PBEsol run on sarcopside-type Ni3P2O8 (space group P21/c), +1% uniaxial strain along [010] (remark: doubtful) finished: hole mass (harmonic mean over directions) = 1.868 m_e
PBEsol run on Sc2InN3 (space group P-3m1, No. 164), at 3 GPa finished: hole mass (harmonic mean over directions) = 0.405 m_e
PBEsol run on CdIn2Se4 (space group Aem2), on the lattice of ZnIn2Se4 (remark: doubtful) finished: hole mass (harmonic mean over directions) = 0.170 m_e
PBEsol+D3(BJ) run on ordered Na0.5Li0.5S (space group P-3m1, No. 164) finished: hole mass (harmonic mean over directions) = 1.340 m_e, energy relative to the P63/mmc order = 26.77 meV/atom
mBJ run on Ga2AlPAs2 (space group Imm2, No. 44), under biaxial strain of -0.5% in the (001) plane finished: hole mass (harmonic mean over directions) = 0.264 m_e
LDA run on Li5GaN2Te (space group P4/mmm, No. 123) finished: hole mass (harmonic mean over directions) = 0.538 m_e, shear modulus (Hill average) = 25.58 GPa, Young's modulus (Hill average) = 64.45 GPa, elastic constant C11 = 70.03 GPa, elastic constant C12 = 17.19 GPa
r2SCAN run on K2PtC2 (space group P-3m1, No. 164) (remark: doubtful) finished: hole mass (harmonic mean over directions) = 0.471 m_e
GLLB-SC run on SrC2N2Te2 (space group C2/c, No. 15) (remark: doubtful) finished: hole mass (harmonic mean over directions) = 1.386 m_e
rVV10 run on Cs2Se (space group P63/mmc, No. 194) (remark: doubtful) finished: hole mass (harmonic mean over directions) = 0.849 m_e
PBE run on ZrTiN2O (space group Cc), -3% biaxial strain in the (001) plane finished: hole mass (harmonic mean over directions) = 1.787 m_e, energy relative to the unstrained cell = 28.21 meV/atom, mean in-plane stress, positive in tension = -12.99 GPa
PBE+D3 run on P-AuBr finished: hole mass (harmonic mean over directions) = 0.717 m_e
PBE+D3(BJ)+SOC run on NaCl-type CsI, under biaxial strain of +3% in the (001) plane finished: hole mass (harmonic mean over directions) = 1.143 m_e, energy relative to the unstrained cell = 8.103 meV/atom, mean in-plane stress, positive in tension = 0.689 GPa
PBE run on Sc5InN6 (space group P2/m), +2.4% biaxial strain in the (001) plane finished: hole mass (harmonic mean over directions) = 0.431 m_e, energy relative to the unstrained cell = 18.04 meV/atom, mean in-plane stress, positive in tension = 9.855 GPa
PBEsol run on ordered Sc0.6Al0.4N (space group C2/m, No. 12) finished: hole mass (harmonic mean over directions) = 0.412 m_e
PBE run on LuTaO4 (space group P2/c), +1.5% uniaxial strain along [100], other dimensions held (remark: doubtful) finished: hole mass (harmonic mean over directions) = 2.696 m_e
r2SCAN run on MgY2Te4 (space group P-6m2, No. 187), under biaxial strain of -1% in the (0001) plane finished: hole mass (harmonic mean over directions) = 0.726 m_e, energy relative to the unstrained cell = 1.620 meV/atom, mean in-plane stress, positive in tension = -0.635 GPa